NaSc(CO3)2 (space group R-3) / DFT-r2SCAN / density 2.83 g/cm³ / energy above competing phases -97 meV/atom / cohesive energy 5.98 eV/atom